Calculated properties

We ran SevenNet-0 (machine-learned potential) on SiO₂ (silicon(IV) oxide) (No. 141) and found that its energy relative to the C2/c phase is 256.2 meV/atom.